Computed values

hybrid DFT (HSE06) run on cubic ordered Mg0.5Zn0.5La in Fm-3m, #225 finished: near-Fermi-level density of states (DOS, window half-width ≈ 0.4 eV) = 0.787 states/eV per atom